a free-standing HfO2 slab (parent phase: monoclinic P21/c, orientation: (-101), cation layers: 8) (with 5 adsorbed H2O per face in a 35 Å² surface unit cell) was studied in r2SCAN+rVV10 (remark: not checked against measurements; some molecules are loosely bound and turn easily; sensitive to the arrangement of H), where its average net cation charge from Bader analysis in cation layer 1, counted from the termination with the higher vacuum level equals 2.65 e, its average net cation charge from Bader analysis in cation layer 2, counted from the termination with the higher vacuum level equals 2.65 e, its average net cation charge from Bader analysis in cation layer 3, counted from the termination with the higher vacuum level equals 2.65 e, its average net cation charge from Bader analysis in cation layer 4, counted from the termination with the higher vacuum level equals 2.65 e, its average net cation charge from Bader analysis in cation layer 5, counted from the termination with the higher vacuum level equals 2.65 e and its average net cation charge from Bader analysis in cation layer 6, counted from the termination with the higher vacuum level equals 2.65 e.